Crystal  Symmetry  Case  Method  Remark  Result
MgHfO3  R-3  (0001) surface, against: TiO2  band alignment (HSE06, as a correction to r²SCAN+rVV10)  about 1.5 eV more on a face of like energy  hole barrier Φ_h from rutile TiO₂ at the HSE06 level -1.61 eV; limiting carrier injection barrier from rutile TiO₂ (HSE06) -1.61 eV
(010) ZnBeSi₂N₄ surface  Pc, #7  against: TiO2  band alignment (HSE06, as a correction to r²SCAN+rVV10)  about 0.4 eV less on a face of like energy  hole barrier Φ_h from rutile TiO₂ at the HSE06 level -1.00 eV; limiting carrier injection barrier from rutile TiO₂ (HSE06) -1.00 eV
(112) scheelite-type AgTcO₄ surface  -  -  band alignment (HSE06, as a correction to r²SCAN+rVV10)  about 0.6 eV less on a face of like energy  hole barrier Φ_h from rutile TiO₂ at the HSE06 level -0.31 eV